1. CH3C(C)CH* fragmentation step giving CH3CC* + CH* on an Al3Sc(111) slab with an Al/Sc mixed termination: RPBE//rev-vdW-DF2 activation barrier from the adsorbed reactant 1.27 eV